Calculations on PuI4 (plutonium(IV) iodide) (P-1) with r2SCAN+rVV10 yield a CBM effective mass of 23.00 m_e.
With DFT-r2SCAN, we obtain for Ti13Ir8Al9 (R3m) a V/N of 15.5 Å³ per atom.